Within RPBE, a single Cu adatom on N-covered Co(0001) (θ_N = 0.25 ML) (remark: not checked against measurements; the added element's arrangement is assumed) is found to have an adatom migration barrier for hopping in the most favorable direction of 0.117 eV.

Within r²SCAN+rVV10, an isolated Au adatom on Cu(111) under 1.5% biaxial tensile strain (remark: not checked against measurements) is found to have an adatom migration barrier for hopping in the most favorable direction of 0.070 eV.